{"formula": "amorphous ternary oxide containing gallium and zinc in a mole ratio of 1 to 1", "case": "Ga atom (bonded to 4 O; 3.63 Å from the defect) at an O vacancy (charge +2; the missing O was bonded to 1 Ga and 2 Zn; nearest metals Ga at 2.3 Å, Zn at 2.4 Å, Zn at 2.9 Å, Ga at 2.9 Å and Ga at 3.1 Å)", "xc": "LAK on r2SCAN geometries", "remark": "such values missed their lab check; a learned potential made the glass", "⁷¹Ga quadrupole coupling C_Q (eQV_zz/h) [MHz]": 14.1}
{"formula": "amorphous ternary oxide containing indium and gallium in a mole ratio of 1 to 5", "case": "Ga atom (bonded to 5 O; 3.48 Å from the defect) at interstitial H (charge -1; as H on metal; nearest metals Ga at 1.6 Å, In at 2.1 Å, Ga at 3.0 Å, Ga at 3.0 Å and Ga at 3.3 Å)", "xc": "LAK on r2SCAN geometries", "remark": "such values missed their lab check; a learned potential made the glass; usually not the lowest form at this charge", "⁷¹Ga quadrupole coupling C_Q (eQV_zz/h) [MHz]": -15.5}
{"formula": "amorphous In-Ga-Zn-O (In:Ga:Zn = 2:3:1)", "case": "Ga atom (bonded to 4 O; 2.77 Å from the defect) at an O vacancy (charge +2; the missing O was bonded to 3 In; nearest metals In at 2.2 Å, In at 2.4 Å, In at 2.7 Å, Ga at 2.8 Å and Zn at 3.3 Å)", "xc": "DFT-r2SCAN", "remark": "such values missed their lab check; a learned potential made the glass", "⁷¹Ga quadrupole coupling C_Q (eQV_zz/h) [MHz]": 11.7, "asymmetry η_Q of the quadrupole coupling tensor": 0.87}
{"formula": "amorphous In-Ga-Zn-O (In:Ga:Zn = 1:4:1)", "case": "Ga atom (bonded to 4 O at 1.79 to 2.00 Å), defect-free, melt-quenched sample 3", "xc": "LAK on r2SCAN geometries", "remark": "such values missed their lab check; a learned potential made the glass", "⁷¹Ga quadrupole coupling C_Q (eQV_zz/h) [MHz]": 28.2}
{"formula": "amorphous ternary oxide containing indium and gallium in a mole ratio of 2 to 1", "case": "Ga atom (bonded to 5 O at 1.84 to 2.05 Å), defect-free, melt-quenched sample 4", "xc": "LAK on r2SCAN geometries", "remark": "such values missed their lab check; a learned potential made the glass", "⁷¹Ga quadrupole coupling C_Q (eQV_zz/h) [MHz]": 15.1}
{"formula": "amorphous form of Ga2O3", "case": "Ga atom (bonded to 4 O at 1.79 to 1.93 Å) (the lower in coupling of 2 such), defect-free, melt-quenched sample 6", "xc": "r2SCAN with semicore states", "remark": "such values missed their lab check; a learned potential made the glass", "⁷¹Ga quadrupole coupling C_Q (eQV_zz/h) [MHz]": -33.1}
{"formula": "amorphous In-Ga-Zn oxide (In:Ga:Zn = 3:2:1)", "case": "Ga atom (bonded to 4 O; 2.39 Å from the defect) at interstitial H (charge +1; as a hydroxyl; nearest metals Ga at 2.4 Å, Zn at 2.5 Å, Ga at 2.8 Å, Zn at 2.9 Å and Ga at 3.1 Å)", "xc": "LAK on r2SCAN geometries", "remark": "such values missed their lab check; a learned potential made the glass", "⁷¹Ga quadrupole coupling C_Q (eQV_zz/h) [MHz]": -15.8}
{"formula": "amorphous ternary oxide containing gallium and zinc in a mole ratio of 2 to 1", "case": "Ga atom (bonded to 5 O; 3.26 Å from the defect) at interstitial H (charge -1; as H on metal; nearest metals Ga at 1.5 Å, Zn at 2.4 Å, Ga at 2.5 Å, Ga at 2.9 Å and Ga at 3.3 Å)", "xc": "DFT-r2SCAN", "remark": "such values missed their lab check; a learned potential made the glass; usually not the lowest form at this charge", "⁷¹Ga quadrupole coupling C_Q (eQV_zz/h) [MHz]": 18.7, "asymmetry η_Q of the quadrupole coupling tensor": 0.36}
{"formula": "amorphous Ga-Zn oxide (Ga:Zn = 5:1)", "case": "Ga atom (bonded to 4 O at 1.81 to 1.85 Å) (the 2nd highest in coupling of 3 such), defect-free, quenched sample 6", "xc": "LAK on r2SCAN geometries", "remark": "such values missed their lab check; a learned potential made the glass", "⁷¹Ga quadrupole coupling C_Q (eQV_zz/h) [MHz]": -7.3}
{"formula": "amorphous ternary oxide containing indium and gallium in a mole ratio of 1 to 1", "case": "Ga atom (bonded to 4 O at 1.85 to 1.87 Å), defect-free, melt-quenched sample 5", "xc": "LAK on r2SCAN geometries", "remark": "such values missed their lab check; a learned potential made the glass; the sign means little, as η is near 1", "⁷¹Ga quadrupole coupling C_Q (eQV_zz/h) [MHz]": -10.4}
{"formula": "amorphous In-Ga-Zn-O (In:Ga:Zn = 1:3:2)", "case": "Ga atom (bonded to 4 O and 1 H; to 4 O without the defect; 1.92 Å from the defect) at interstitial H (charge -1; as H on metal; nearest metals Zn at 1.6 Å, Ga at 1.9 Å, Ga at 2.7 Å, Zn at 2.7 Å and Zn at 3.6 Å)", "xc": "HSE06 on r2SCAN geometries", "remark": "such values missed their lab check; a learned potential made the glass; usually not the lowest form at this charge", "⁷¹Ga quadrupole coupling C_Q (eQV_zz/h) [MHz]": -28.9}
{"formula": "amorphous ternary oxide containing indium and gallium in a mole ratio of 1 to 2", "case": "Ga atom (bonded to 4 O; 3.18 Å from the defect) at interstitial H (charge +1; as a hydroxyl; nearest metals Ga at 2.5 Å, In at 2.9 Å, In at 2.9 Å, Ga at 3.0 Å and Ga at 3.2 Å)", "xc": "LAK on r2SCAN geometries", "remark": "such values missed their lab check; a learned potential made the glass; the structure isn't a minimum in HSE06; the sign means little, as η is near 1", "⁷¹Ga quadrupole coupling C_Q (eQV_zz/h) [MHz]": 17.5}